formula, space group, system, method, remark, result
S substituting for Ni at the (110) twin boundary in MnP-type NiSi, -, "substituting for Ni 2.9 Å from the boundary plane, one solute atom per 0.68 nm²", r2SCAN meta-GGA, not checked against measurements, segregation energy from a substitutional site in bulk NiSi (negative if bound) -0.59 eV
amorphous InGaZnO_x (In/Ga/Zn molar ratio 2/1/1), -, "In atom (neighbours O at 2.12, 2.13, 2.15, 2.16 and 2.28 Å; nearest metal In at 3.08 Å; 2.23 Å from the defect) at an O vacancy (charge +1; the missing O was bonded to 2 In and 1 Ga; nearest metals In at 1.9 Å, Ga at 2.2 Å, In at 2.2 Å, Zn at 3.8 Å and In at 3.9 Å)", r2SCAN meta-GGA, a learned potential made the glass; this form is never the stable one in HSE06, net s spin on the atom (in its PAW sphere) 0.003 electrons; net p spin on the atom (in its PAW sphere) 0.009 electrons; net d spin on the atom (in its PAW sphere) 0.007 electrons
gas-phase dissociative ionization e⁻ + Ru(PhEt)(chd) → Ru(PhEt)⁺ + chd + 2 e⁻, -, "PhEt: ethylbenzene, chd: 1,3-cyclohexadiene", B2GP-PLYP-D3(BJ)//ωB97X-D3(BJ), not checked against measurements, thermochemical threshold energy at 0 K 10.27 eV
6-cation-layer rutile (P42/mnm) SnO2(101) slab in vacuum, -, with 1 HF taken up on each face per 27 Å² cell, PBEsol on r²SCAN+rVV10 geometries, not checked against measurements, "surface energy (mean of both faces, relative to the crystal and free HF at 0 K) 0.37 J/m2; energy relative to the bulk rutile (P42/mnm) phase and free HF at 0 K 105.2 meV per cation; energy change from the bare film (per HF taken up, negative if favorable) -2.010 eV"
an extra O atom in amorphous TaC, -, "mean over cells, most stable site half filled in equilibrium with ideal triplet O2 gas", PBEsol on rescaled r²SCAN geometries, "not checked against measurements; the glass itself settled at a site, which makes this unsure; a most stable site has a host atom moved to another place, and a lower one may have been missed; a learned potential made the glass", log10 of the gas pressure in bar (25 °C) -115.9; log10 of the gas pressure in bar (100 °C) -90.7; log10 of the gas pressure in bar (400 °C) -46.1
α-tellurium dioxide, "P4_12_12, tetragonal", Cr_Te, r2SCAN meta-GGA, -, "distance from the Cr atom to its nearest neighbour, O (charge -1) 1.81 Å; displacement of the Cr atom from the lattice site (charge -1) 0.26 Å; distance from the Cr atom to its nearest neighbour, O (charge -2) 1.96 Å; displacement of the Cr atom from the lattice site (charge -2) 0.42 Å"
interstitial F at the metastable form of the coincidence interface of Al3Sc(111) with N-terminated wurtzite AlN(000-1), -, "one solute atom per 1.16 nm², matched at 4:13 surface cells, rotated by 13.9°, AlN strained by 3.2% and 3.2%", r2SCAN meta-GGA, "this method missed its lab check; an idealized interface, with no sites tried inside the AlN; the clean interface may be only metastable; the conductor would break within itself first; the fracture surfaces are metastable", Rice-Wang change in the work of separation per solute atom (negative if embrittling) (solute on the Al3Sc fracture surface) -1.57 eV; change in the work of separation per area (solute on the Al3Sc fracture surface) -0.22 J/m²
MoP (molybdenum phosphide), "P-6m2, hexagonal", "freestanding 1.75-nm-thick (0001)-oriented thin film, 11 atomic layers, both faces Mo-terminated, with 5.5 O atoms/nm² adsorbed in an ordered layer on the top face, 300 K, current along [1-100]", PBEsol on rescaled r²SCAN geometries, not checked against measurements, ballistic conductance per width (Fermi level shifted by -0.2 eV) 12.6 G₀/nm; ballistic conductance per width (Fermi level shifted by -0.1 eV) 12.6 G₀/nm; ballistic conductance per width (Fermi level shifted by +0.1 eV) 12.2 G₀/nm; ballistic conductance per width (Fermi level shifted by +0.2 eV) 12.3 G₀/nm